At the BLYP level, PtNi5 (Cmmm) (+2% uniaxial strain along [001], other dimensions held) shows a net spin moment of 0.61 Bohr magnetons per atom.

According to DFT (PBE), LaAgV2O6 (P4/mmm) has a net spin moment of 0.18 Bohr magnetons per atom.

At the PBE+U level, BaEuSi4 (Pnma) shows a net spin moment of 1.17 Bohr magnetons per atom.

According to DFT (PBE), CoNi$_7$Al$_8$ (Pmmm, orthorhombic) has a net spin moment of 0.04 Bohr magnetons per atom.

At the r2SCAN meta-GGA level, VFe3N (P4/mmm) (-1.5% biaxial strain in the (110) plane, other dimensions held) (remark: doubtful) shows a net spin moment of 1.14 Bohr magnetons per atom.

According to r2SCAN meta-GGA, La$_2$RuBiO$_6$ (Fm-3m, cubic) has a net spin moment of 0.10 Bohr magnetons per atom.

According to PBE+U, CsK$_2$V$_2$F$_9$ (P6$_3$/mmc, hexagonal) has a net spin moment of 0.29 Bohr magnetons per atom.

According to PW91, VCo$_6$Ge$_3$Si$_3$ (P6mm, hexagonal) has a net spin moment of 0.05 Bohr magnetons per atom.

At the DFT-LDA level, VPtTe$_4$ (C2/m, monoclinic) (-0.75% uniaxial strain along [001]) shows a net spin moment of 0.24 Bohr magnetons per atom.

According to DFT (PBE), VSi$_4$C$_4$Sn (Imm2, orthorhombic) has a net spin moment of 0.21 Bohr magnetons per atom.

At the DFT (PBE) level, La$_3$Ni$_4$Sn$_4$ (Immm, orthorhombic) shows a net spin moment of 0.00 Bohr magnetons per atom.

At the DFT (PBEsol) level, Sr$_2$TiFeO$_6$ (Fm-3m, cubic) (+3% uniaxial strain along [110]) (remark: doubtful) shows a net spin moment of 0.20 Bohr magnetons per atom.

According to r2SCAN meta-GGA, CoTiF6 (Fm-3m) (on the lattice of CoZrF6) has a net spin moment of 0.38 Bohr magnetons per atom.

According to DFT-LDA, Fe$_5$Pd$_4$Pt (P4/mmm, tetragonal) has a net spin moment of 1.58 Bohr magnetons per atom.

According to optB86b-vdW, Co$_4$AgCu$_3$ (I4/mmm, tetragonal) (+2.4% uniaxial strain along [001]) has a net spin moment of 0.86 Bohr magnetons per atom.

According to PBE+D3(BJ), W$_3$VS$_8$ (P-6m2, hexagonal) has a net spin moment of 0.06 Bohr magnetons per atom.